Simulation summary

ordered In0.5Al0.5Sb (space group P-4m2) | HSE06, on the structure from r²SCAN+rVV10, of the electrons alone, at long wavelengths | Δn (HSE06) 0.003 | refractive index n (HSE06) 3.380
SiHCl (space group Pnma) | HSE06 | theoretical min. direct gap 3.36 eV
gallium(II) oxide (GaO) (space group Imm2) | r2SCAN | net magnetization 0.00 μ_B/atom
LiHCl2 (space group Pnnm) | r2SCAN | average volume per atom 16.6 A^3/atom
zinc thioindate (ZnIn2S4) (space group P3m1) | r²SCAN+rVV10 (remark: or more) | hole effective mass in the heaviest direction 50 m_0
AsSI (space group P21/c) | HSE06+D3 | average volume per atom 26.9 A^3/atom
TcOs3 (space group P63/mmc) | r2SCAN | average volume per atom 14.0 A^3/atom
AlAsSe3 (space group Cmc21) | r²SCAN+rVV10 | theoretical min. direct gap 1.69 eV